LDA predicts that Ir2CuPtAl4 (space group C222) has a calculated VBM–CBM gap of 0.00 eV.

HSE06 predicts that tetragonal IrTiCa (space group P4/nmm) has a calculated VBM–CBM gap of 0.00 eV.

MS1 predicts that hexagonal SnZnCd (space group P6₃mc) (using the MgZnSn cell parameters) has a calculated VBM–CBM gap of 0.00 eV.

PBEsol predicts that monoclinic CaK₂I₄ (space group C2/m) has a calculated VBM–CBM gap of 3.41 eV.

SCAN predicts that tetragonal GaTi₂Sb₃ (space group P4̄m2) has a calculated VBM–CBM gap of 0.00 eV.

HSE06+D3 predicts that orthorhombic elemental fluorine (space group Fmmm) (at p = 1 GPa) (remark: doubtful: two programs disagree under rVV10) has a calculated VBM–CBM gap of 5.81 eV.

HSE06 predicts that tetragonal PdSr₂H₄ (space group I4/mmm) has a calculated VBM–CBM gap of 1.31 eV.

PBEsol+DMFT predicts that rhombohedral In₂Ni₃Se₂ (space group R3̄m) has a calculated VBM–CBM gap of 0.00 eV.

HSEsol gives orthorhombic antimony monohydride (space group Aem2) a calculated VBM–CBM gap of 0.00 eV.

PBEsol predicts that D022 Ni₃V (ε_biax = +0.75% in the (001) plane) has a calculated VBM–CBM gap of 0.00 eV.

LDA predicts that cubic RhIr₆Ti (space group Fm3̄m) has a calculated VBM–CBM gap of 0.00 eV.

HSEsol+SOC gives orthorhombic PdPtGeSi (space group Pmn2₁) (using the PtNiGeSi cell parameters) a calculated VBM–CBM gap of 0.00 eV.

HISS gives Ga4AlP2Bi3 (space group R3m) a calculated VBM–CBM gap of 0.00 eV.

HSE06 predicts that monoclinic ordered Cd₀.₇₅Hg₀.₂₅SbAs₀.₅P₀.₅ (space group Cm) has a calculated VBM–CBM gap of 0.00 eV.

optB88-vdW predicts that 9R-barium ruthenium trioxide (-3.6% axial strain in the [112̄0] direction) has a calculated VBM–CBM gap of 0.00 eV.

r2SCAN gives Cu2CoIrS4 (space group Pm) a calculated VBM–CBM gap of 0.77 eV.

TASK gives trigonal ordered LiSr₀.₅Ca₀.₅As (space group P3̄m1) a calculated VBM–CBM gap of 2.26 eV.

HSE06 predicts that tetragonal Au₂CaGe₂ (space group I4/mmm) has a calculated VBM–CBM gap of 0.00 eV.

LDA (VWN) gives orthorhombic ordered Na₂AuP₀.₅As₀.₅ (space group Amm2) a calculated VBM–CBM gap of 0.20 eV.

PBE0 gives tetragonal AlLaLi₂O₄ (space group I4̄2m) (ε_biax = +1.6% in the (110) plane) a calculated VBM–CBM gap of 7.20 eV.

LC-ωPBE predicts that ZnMoO4 (space group P2/c) (+3% uniaxial strain along [001]) has a calculated VBM–CBM gap of 9.14 eV. Experimentally, unstrained ZnMoO4 (wolframite, P2/c) has a band gap of 3.22 eV.

HSE12s predicts that trigonal HfCu₂P₂ (space group P3̄m1) (at p = 8 GPa) has a calculated VBM–CBM gap of 0.00 eV.

DD-r²SCANH gives triclinic InAlCdSeTe₃ (space group P1) a calculated VBM–CBM gap of 2.36 eV.

HSE06 predicts that rhombohedral PtV₄ (space group R3̄m) has a calculated VBM–CBM gap of 0.00 eV.